RPBE//r2SCAN+rVV10 run on clean AlSb(110), neutral Ge atom on Al's site, 1.61 nm² cell (remark: r2SCAN+rVV10 missed its lab check; its electronic state is in doubt) finished: E_seg(6→2), negative = favourable = -0.08 eV
LAK on r2SCAN geometries run on a-In–Ga–Zn–O with cation ratio In:Ga:Zn = 4:1:1, O atom (bonded to 2 In and 1 Zn; 3.93 Å from the defect) at an O vacancy with one H 4.2 Å away (charge -1; as H on metal; the missing O was bonded to 1 In and 2 Ga; the metals nearest to the vacant site are Zn at 1.7 Å, In at 1.8 Å, In at 2.3 Å, In at 2.4 Å and Ga at 3.5 Å) (remark: such values missed their lab check; a learned potential made the glass; metals trap two of the electrons, and in HSE06 such forms are almost never as stable as charge +1) finished: ¹⁷O quadrupole coupling constant (C_Q) = 4.63 MHz
harmonic transition-state theory on optB88-vdW//rev-vdW-DF2 run on the reaction BH3* → BH2* + H* on Ru(10-15) precovered with 1.8 acac per nm², 1.69 nm² cell, acac: acetylacetonate (remark: the same calculation in rev-vdW-DF2 missed its lab check on clean surfaces' barriers; the barrier may be too high, as the path starts above the reactants' lowest state; any barrier to entering the layer is left out) finished: base-10 logarithm of the reaction probability per incident gas molecule at 300 °C, if not blocked by the layer = 0.0
DFT-HSE06 run on cubic indium oxide, substitutional Ge impurity at the In site adjacent to a substitutional Zn impurity at the In site (Ge_In–Zn_In), charge +1, spin 1/2, on the In site with 6 O at a mean 2.18 Å and the In site with 6 O at a mean 2.19 Å, about C1 symmetry, nucleus: Zn with 5 O at 2.04 to 2.19 Å, part of the defect, 2.19 Å from the atom with the most spin (remark: a lower, rearranged state exists; the isotropic part lacks core polarization) finished: a_iso(⁶⁷Zn) = -41.4 MHz, axial component (A∥ − A_iso)/2 of the ⁶⁷Zn hyperfine tensor = -2.55 MHz
DFT (LDA) run on monoclinic (P21/c) Hf0.5Zr0.5O2 with S on 1.56% of the anion sites, stress-free, one quasi-random Hf16Zr16O63S cell (remark: not checked against measurements) finished: mean optical dielectric constant = 5.29
HSE06 on r2SCAN geometries run on amorphous oxide of Ga and Zn in the atomic ratio 5:1, Ga atom (bonded to 4 O; 3.74 Å from the defect) at interstitial H (charge +1; as a hydroxyl; nearest metals Ga at 2.4 Å, Ga at 2.5 Å, Ga at 2.9 Å, Ga at 3.1 Å and Zn at 3.3 Å) (remark: such values missed their lab check; a learned potential made the glass; the sign means little, as η is near 1) finished: C_Q(⁷¹Ga) = -7.7 MHz
DFT-r2SCAN run on N on O's site near the interface of amorphous Al2O3 on β-Ga2O3(-201), 3.3 Å from interface 1 on the β-Ga2O3 side (remark: one site in one model; shallow levels aren't counted; a charge that is stable in HSE06 wasn't tried in r2SCAN) finished: stable charge state q for EF at valence-band maximum of β-Ga2O3 = 2 e, stable charge state q for EF at conduction-band minimum of β-Ga2O3 = -1 e
DFT-PBEsol run on OH-terminated α-cristobalite SiO2(101) with 4.9 single Si-OH groups per nm², band of the antisymmetric N-C stretch of CH3 bonded to N (3 modes per cell) at the reacting site after the step Mg-O-H* + Hf(NMe2)4 → Mg-O-Hf(NMe2)3* + HNMe2 (earlier: MgCp2 binds at O-H and loses Cp as CpH, then H2O replaces the grafted group's Cp with OH, releasing CpH), 1.6 nm² surface cell (remark: not checked against measurements; the product may have lower forms; rough, from few k-points) finished: in-plane infrared intensity Ix + Iy per cell = 65 km/mol
HSE06-D3(BJ)//r2SCAN+rVV10 run on (100) LiF, ligand transfer F* + TiBr4 → Br* + TiFBr3, which hands Br to a top Li atom (originally bonded to 5 F), 1.18 nm² supercell (remark: r2SCAN+rVV10 missed its lab check on barriers; a lower path may exist; the products lie above the transition state; the saddle covers only part of the step) finished: ΔE‡ relative to the initial state = 0.12 eV, transition-state energy vs. reactants at infinite separation = -0.72 eV, largest cumulative energy rise from any state to a later one on the reaction and desorption pathway = 0.90 eV
DFT-r2SCAN run on a-In–Ga–Zn–O with cation ratio In:Ga:Zn = 5:1:6, O atom (of a hydroxyl; neighbours Zn at 1.94 Å (which has 4 O), In at 2.13 Å (3 O); H at 0.979 Å; 0.98 Å from the defect) at interstitial H (charge -1; as a hydroxyl; nearest metals Zn at 2.6 Å, In at 2.7 Å, Ga at 2.8 Å, Zn at 2.8 Å and In at 2.8 Å) (remark: such values missed their lab check; a learned potential made the glass; it may ionize in a larger cell; metals trap two of the electrons, and in HSE06 such forms are almost never as stable as charge +1; the sign means little, as η is near 1) finished: ¹⁷O quadrupole coupling constant (C_Q) = 6.86 MHz, asymmetry parameter η of the electric field gradient tensor = 0.91
transition-state theory on RPBE with r2SCAN+rVV10's prefactor run on Ag adatom on Ag(110) (remark: the same calculation in r2SCAN+rVV10 missed its lab check on barriers; the prefactor is assumed, and may be tenfold off) finished: surface exchange rate per path for the adatom at 25 °C = 1e+08 s⁻¹, surface exchange rate per path for the adatom at 100 °C = 7.2e+08 s⁻¹, surface exchange rate per path for the adatom at 250 °C = 6.6e+09 s⁻¹, surface exchange rate per path for the adatom at 400 °C = 2.3e+10 s⁻¹
RPBE run on diffusion of the pair of substitutional Mg and a vacancy on Ni sites along the (110) twin boundary in MnP-type NiSi (remark: not checked against measurements; the defect's lowest form includes an antisite, and might come apart) finished: segregation energy relative to the same defect in bulk NiSi (negative = favourable) = -1.44 eV
PBE0-D3(BJ)/SMD//B3LYP-D4 run on reaction H2O2 + Si(OH)3(OGe(OH)3) → Si(OH)3(OOH) + Ge(OH)4 in aqueous solution, purely implicit solvation in pure water, undissociated molecules at 1 M (remark: checked against only a few measurements) finished: Gibbs free energy change for the reaction at 25 °C = 20.9 kJ/mol
DFT-r2SCAN run on amorphous In-Ga-Zn oxide (In:Ga:Zn = 2:1:2), O atom (bonded to 1 In, 1 Ga and 2 Zn; 3.34 Å from the defect) at an O vacancy (charge +2; the missing O was bonded to 2 In and 1 Ga; nearest metals Ga at 2.0 Å, In at 2.2 Å, In at 2.5 Å, Ga at 3.3 Å and Zn at 3.6 Å) (remark: such values missed their lab check; a learned potential made the glass; includes a lasting rearrangement of the glass) finished: ¹⁷O quadrupole coupling constant (C_Q) = 2.51 MHz, asymmetry parameter η of the electric field gradient tensor = 0.73
DFT-HSE06 run on α-alumina (R-3c, #167), substitutional Ge impurity at the Al site adjacent to a substitutional N impurity at the O site (Ge_Al–N_O), charge +1, spin 1/2, about C1 symmetry, nucleus: O with 4 Al at 1.86 to 2.05 Å, 2.7 Å from the atom with the most spin, mean of 2 alike finished: ¹⁷O A-tensor eigenvalue of smallest magnitude = -5.38 MHz, ¹⁷O principal hyperfine coupling constant (middle by magnitude) = -5.40 MHz, largest-magnitude principal value of the ¹⁷O hyperfine tensor = -27.9 MHz, core spin-polarisation contribution to A_iso(¹⁷O) = 5.89 MHz
HISS run on fluorine interstitial defect in amorphous In-Ga-Zn oxide of metal composition In:Ga:Zn = 1:1:4 (remark: a learned potential made the glass; not checked against measurements; a lower hop is often missed; one hop doesn't show how mobile it is) finished: standard deviation across sites of the lowest single-hop activation energy of F, charge -1 = 0.32 eV